DFT results

compound & symmetry & functional & remark & density of states within about 0.2 eV of the Fermi energy [states/eV per atom] \\
\hline
CoPt7Ge2 & Cm & r2SCAN meta-GGA & doubtful & 0.489 \\